Computed values

We ran r²SCAN+rVV10 on PbMo₃S₆ in P6̄m2 and found that its volume is 19.6 Å3/atom.
We ran DFT-r2SCAN on Mg2Zn3Sb4O15 in P3c1 and found that its heat of formation is -1.79 eV atom⁻¹.
We ran r²SCAN+rVV10 on Al₁₉VTe₁₀S₂₀ in P1 (remark: the magnetic order is undecided) and found that its site magnetic moment (max.) is 1.72 Bohr magnetons, its saturation magnetic polarisation Js is 0.02 T and its magnetic energy difference ΔE = E_other − EFM (lowest-energy other order) is 0.0 meV per magnetic atom.
We ran DFT-r2SCAN on Fe₂Co in P3̄m1 and found that its site magnetic moment (max.) is 3.02 Bohr magnetons, its saturation magnetic polarisation Js is 2.48 T, its magnitude of the spin polarization at the Fermi level is 2 % and its magnetic energy difference ΔE = E_other − EFM (lowest-energy other order) is 157 meV per magnetic atom. Experiment gives Fe2Co (phase not stated) a saturation magnetisation of 2.43 T (298 K, saturation induction, approximate composition).
When gallium monoxide in Aea2 is calculated with DFT-HSE06, the calculated min. direct gap is 3.02 eV and the calculated band gap including spin-orbit coupling is 3.02 eV.
When La₁₁TcTe₁₂S₆ in Cm is calculated with r²SCANh, the volume is 32.8 Å3/atom.
When the (0001) surface of Y3O3SeF in R-3m is calculated with band alignment in G0W0 (on r²SCAN's bands), the quasiparticle ionisation energy (IE) from G_0W_0 is 5.81 eV and the G0W0 electron affinity is 1.70 eV.
We ran DFT-r2SCAN on MgCoFeO₄ in Imma and found that its heat of formation is -1.93 eV atom⁻¹.
We ran DFT-r2SCAN on BaPdS in I4/mmm and found that its heat of formation is -1.34 eV atom⁻¹.
We ran r²SCAN+rVV10 on LiTl11Sr12Br24Cl12 in Cm and found that its volume is 32.9 Å3/atom.
When RhCu3H in P4/mmm is calculated with DFT-r2SCAN, the heat of formation is 0.01 eV atom⁻¹.
When the CoSi₄ (100) surface in I4/mmm (no spin) is calculated with DFT-r2SCAN, the work function Φ is 4.74 eV.
We ran DFT-r2SCAN on La₂GaAl₃ in R3̄m and found that its theoretical density is 5.35 g/cc, its E_compound − E_competing phases is 46 meV/atom, its cohesive energy is 4.15 eV atom⁻¹ and its DOS at EF is 0.61 per eV per atom.
We ran DFT-r2SCAN on CaFe₃Co₂ in P6/mmm and found that its magnetic moment is 1.92 μB/atom.
We ran r²SCAN+rVV10 on LiPt2Al in I4/mmm and found that its theoretical density is 13.33 g/cc, its E_compound − E_competing phases is -59 meV/atom, its cohesive energy is 5.39 eV atom⁻¹ and its DOS at EF is 0.17 per eV per atom.
We ran r²SCAN+rVV10 on the neutral point defect V(Cd) in CdAl₄As₄Te in I4̄ and found that its vacancy-induced Δμ_tot is 2 Bohr magnetons.